Computed values

| Formula | Case | Functional | Al-O separation at the saddle point for the dissociating bond [Å] | Magnitude of the imaginary vibrational wavenumber at the saddle point, slab kept rigid [cm^-1] | net Bader charge of the adsorbate at the transition state [e] | Zero-point energy correction to the forward activation energy [eV] |
|---|---|---|---|---|---|---|
| reaction Al(acac)I* → AlI* + acac* on Al-terminated NiAl(100) | acac: acetylacetonate | rev-vdW-DF2 | 2.61 | 26 | -2.80 | 0.00 |